DFT results

Calculations on rhombohedral intermetallic Sc4RuCu2Ga [#166] with GGA-PBEsol yield a lowest optical phonon at the zone centre (negative if imaginary) of 88.98 cm⁻¹.
With MACE-MPA-0 (machine-learned potential), we obtain for tetragonal intermetallic MnCo5Ga4 [#123] a lowest optical phonon at the zone centre (negative if imaginary) of 80.44 cm⁻¹.